Simulation summary

| Formula | Case | Method | Remark | Result |
|---|---|---|---|---|
| Ru(0001) with 1 ML of H in fcc sites | C atom (in C9H24NO3Si, which has no bond to the surface; bonded to 3 H and C; one of 3 alike) of reacted (3-aminopropyl)triethoxysilane (turned into C9H24NO3Si (with H from the slab, with no bond to the surface)), 0.63 nm⁻² coverage | RPBE ΔSCF on r2SCAN+rVV10 geometries | its lab check passed, but had no case like this; other products may be lower; the hole is probably overscreened in this small cell | core-level C 1s binding energy (from the Fermi level, calibrated to one measured line) 285.38 eV |
| Mo(110)-(2×1) with 0.5 ML of O in threefold hollow sites | C atom (bonded to H, O and 2 C) of intact adsorbed AlMe2(OiPr), 0.89 nm⁻² coverage | r2SCAN ΔSCF on r2SCAN+rVV10 geometries | its lab check passed, but had no case like this; at best metastable, as a reacted form is lower | core-level C 1s binding energy (from the Fermi level, calibrated to one measured line) 286.12 eV |
| hydroxylated monoclinic HfO$_{2}$ ($\bar{1}$11) facet with 2.3 terminal OH and 2.3 μ-OH groups per nm² | C atom (bonded to 3 H and C; one of 2 alike) of intact adsorbed tricarbonyl(2,3-dimethylbutadiene)ruthenium, 0.76 nm⁻² coverage | HSE06 ΔSCF on r2SCAN+rVV10 geometries | its lab check passed, but had no case like this | core-level C 1s binding energy (from the vacuum level of the adsorbate-free surface, calibrated to one measured line) 290.29 eV |
| dehydrated amorphous SiO$_{2}$ with strained, exposed Si sites and 1.4 free OH/nm² | C atom (in C4H10Al; bonded to 3 H and C; one of 2 alike) of reacted AlEt3 (split into C4H10Al (on O) and C2H5 (on Si)), 0.69 nm⁻² coverage | r2SCAN ΔSCF on r2SCAN+rVV10 geometries | its lab check passed, but had no case like this; one small patch, and a learned potential made the glass; the surface is metastable, as it has a lower form; other products may be lower | core-level C 1s binding energy (from the vacuum level of the adsorbate-free surface, calibrated to one measured line) 290.09 eV |